Calculations on PtCu4Au (space group Immm) with r2SCAN yield an enthalpy of formation of -0.05 eV atom⁻¹. With r2SCAN, we obtain for Na6Ca3U2O12 (space group C2) an enthalpy of formation of -2.78 eV atom⁻¹. Calculations on AmBS3 (space group Pna21) with r2SCAN yield an enthalpy of formation of -1.23 eV atom⁻¹. Calculations on Cs4Pm3TmS8 (space group R-3m) with r²SCAN+rVV10 yield an enthalpy of formation of -2.15 eV atom⁻¹.